Calculated properties

r2SCAN+rVV10 gives a surface Hf atom (bonded to 6 O, and to N of the adsorbate; 1.8 Å below the adsorbate-free surface's top heavy atom; one of 2 alike) beside the adsorbed product of the step O-H* + Sb(NMe2)3 → O-Sb(NMe2)2* + HNMe2 on hydroxylated monoclinic HfO₂(1̄11) surface (2.3 terminal OH/nm², 2.3 bridging OH/nm²) (θ = 0.76 nm⁻²) (remark: the product may have lower forms) a min. Hf-O bond distance of 2.07 angstrom, a length of the longest hafnium–oxygen bond of 2.27 angstrom and a distance from surface Hf to the bonded N atom of the adsorbate of 2.44 angstrom.
r2SCAN meta-GGA gives a substitutional Hf impurity at the Si site adjacent to a substitutional Hf impurity at the Si site in beta-Si₃N₄ in P6₃/m (net charge 0 e) a Bader partial charge q on one nitrogen atom lying 1.1 Å from the defect center of -1.89 e, a Bader partial charge q on one nitrogen atom lying 2.2 Å from the defect center of -2.14 e, a Bader partial charge q on one nitrogen atom lying 2.5 Å from the defect center of -2.14 e, a Bader partial charge q on one nitrogen atom lying 2.7 Å from the defect center of -2.12 e, a Bader partial charge q on one nitrogen atom lying 2.9 Å from the defect center of -2.31 e and a Bader partial charge q on one nitrogen atom lying 3.1 Å from the defect center of -2.12 e.
ωB97X-D3(BJ) gives the gas-phase reaction Ru(cymene) + Si(OH)3(Si(OH)3) → Ru(Si(OH)3)2(cymene) (second reactant: a molecular model of an oxygen vacancy, which is an Si-Si bond; surface modeled: silica; cymene: p-cymene) a Si-Si bond length (reacting bond, second reactant) of 2.32 angstrom, an order of the reacting silicon-silicon bond in the second reactant from Mayer analysis of 0.88 and a Hirshfeld charge of the reacting Si atom in the second reactant of 0.42 e.
optB88-vdW//rev-vdW-DF2 gives the reaction Zr(N(CH3)2)4(g) + 2/3 Si3H8(g) → ZrSi2(s) + 4 CH3NCH2(g) + 14/3 H2(g) (remark: this method missed its lab check, putting depositions too far uphill) a reaction energy without zero-point or thermal corrections of 4.41 eV, a Gibbs reaction energy at 200 °C, all gases at 1 bar each of -0.51 eV, a Gibbs reaction energy at 300 °C, all gases at 1 bar each of -1.37 eV and a Gibbs reaction energy at 400 °C, all gases at 1 bar each of -2.25 eV.
BEEF-vdW on rescaled rev-vdW-DF2 geometries predicts that Ni substituting for one Si atom at a depth of 2.6 Å in Si/Ti-terminated Ti₅Si₃(0001) (remark: the same calculation in rev-vdW-DF2 missed its lab check on pure metals) has an E_f(Ni_Si) referenced to solid Si and FM bulk Ni of 1.33 eV and a segregation energy E_seg with respect to the same type of site at a depth of 5.1 Å (negative if this site is favoured) of -0.30 eV.
BEEF-vdW on rescaled rev-vdW-DF2 geometries gives inward transport of oxygen atoms at the (111)-oriented rhodium surface (initial state: most stable surface site, final state: most stable subsurface site down to 2.15 Å, moving atom: the most weakly adsorbed of 8 O per cell (14.2 nm⁻²), others remain adsorbed) (remark: not checked against measurements; the saddle leads to a state with a displaced host atom) an overall electronic energy barrier (w/o ZPVE) of 2.34 eV.
HSE06 on r2SCAN geometries gives an O atom (bonded to 1 In and 2 Ga; 2.94 Å from the defect) at interstitial H (charge -1; as H on metal; nearest metals In at 1.8 Å, In at 2.3 Å, Ga at 2.5 Å, In at 3.2 Å and Ga at 3.5 Å) in amorphous In-Ga-O with In:Ga = 2:1 (remark: such values missed their lab check; a learned potential made the glass; usually not the lowest form at this charge) a NQCC C_Q for ¹⁷O of 5.44 MHz.
transition-state theory with Eckart tunneling on PBE0-D3(BJ)//ωB97X-D3(BJ) gives the gas-phase protolysis SiBr3NH2 + NH3 → SiBr2(NH2)2 + HBr (remark: the same calculation in ωB97M-V missed its lab check on rates) a log10(k_∞/cm³ molecule⁻¹ s⁻¹) at 100 °C of -16.1, a log10(k_∞/cm³ molecule⁻¹ s⁻¹) at 200 °C of -15.8, a log10(k_∞/cm³ molecule⁻¹ s⁻¹) at 300 °C of -15.5 and a log10(k_∞/cm³ molecule⁻¹ s⁻¹) at 400 °C of -15.3.
optB88-vdW//rev-vdW-DF2 predicts that SiCl₂I* dissociation into SiCl₂* + I* on ScSi(010) (Sc/Si termination, c < a < b setting) (remark: the same calculation in rev-vdW-DF2 missed its lab check; further bonds break past the saddle) has an E_TS − E_IS, with the adsorbed reactant as initial state of 0.08 eV.
rev-vdW-DF2 predicts that the reaction HfHNF* → HfHN* + F* on Hf/N-terminated HfN(100) (remark: this method missed its lab check) has an E_TS − E_IS, with the adsorbed reactant as initial state of 1.21 eV.
ωB97M-V/SMD//B3LYP-D4 predicts that the oxidation by aqueous H₂O₂ of the Si–Si bond in silicon modeled as a SiH₂(SiH₃)–SiH₃ cluster (stepwise oxidation mechanism, 4 additional explicit waters, etchant concentration 1 mol/L) (remark: this method missed its lab check; the change with temperature is unreliable) has a ΔG‡ at 80 °C (maximum rise in G from the reactants or any prior minimum) of 128.7 kJ mol⁻¹ and a lg(k/s⁻¹) per bond from Eyring theory at 80 °C and c(etchant) = 1 mol/L of -6.2.
rev-vdW-DF2 gives a 5-atom In cluster on monolayer MoTe2 (unreacted with the surface) (remark: the same calculation in r2SCAN+rVV10 missed its lab check) a total energy difference, heaped or upright configuration minus flat-lying configuration of 0.09 eV.